DFT results

* O vacancy near the interface of SiO2 on Si0.75Ge0.25(001) strained to Si, 5.7 Å into the amorphous SiO2 from interface 1, total charge +1, reaction: Si-H-Si → Si-Si + H on a nearby anion: r²SCAN (remark: one path at one site in one model; the products have a lower arrangement; only H's modes are counted; not checked against measurements) ZPE correction to Ea,fwd with ordinary hydrogen (protium) -0.057 eV, ZPE correction to the forward barrier (D) -0.040 eV, zero-point energy correction to the reverse barrier for hydrogen -0.154 eV, zero-point correction to the reverse barrier with deuterium -0.109 eV, ZPE correction to ΔE_rxn with ordinary hydrogen (protium) 0.097 eV, ZPE(final state) − ZPE(initial state), D isotope 0.069 eV